| compound | symmetry | case | theory | remark | result |
|---|---|---|---|---|---|
| fergusonite YNbO4 | - | point defect Pd_Nb, 1 in 8 | MACE-MPA-0 (machine-learned potential) | - | substitution energy 9.77 eV |
| rhombohedral ordered CdS0.25Te0.75 | R3m | point defect V_Cd⁰ (site 3 of 4), 32-atom cell | r2SCAN-L | - | theoretical widest gap near the Fermi level 1.139 eV; theoretical gap between filled and empty levels 0.000 eV |
| trigonal MnFe5Ge3 | P-31m | point defect Co_Mn (8-fold site), 1 in 4 | GAM | - | density of states within about 0.4 eV of the Fermi level 0.927 states/eV per atom; spin polarisation near the Fermi level -41.94 %; net spin moment of the cell 47.99 μB; largest spin moment on one atom 2.878 μB |
| MgTi2Mo | P4/mmm | (110) surface, 9.1 Å film | WC | doubtful: it includes the strain energy of another functional's geometry | surface energy 1.99 J/m² |
| trigonal W3MoS5Te3 | P3m1 | point defect Nb_W (site 1 of 3), 1 in 9 | r2SCAN-L | doubtful: it includes the strain energy of another functional's geometry | substitution energy -1.09 eV |
| monoclinic BaV2O6 | C2/m | - | CAM-B3LYP | - | theoretical widest gap near the Fermi level 7.686 eV; theoretical gap between filled and empty levels 7.686 eV |
| Li3NbO4 | I4/mmm | (100) surface, 10.2 Å film | PET-OMat-S (machine-learned potential) | - | surface energy 0.47 J/m² |
| cubic Ba2Au | Fd-3m | - | r2SCAN+SOC | - | theoretical band gap 0.00 eV |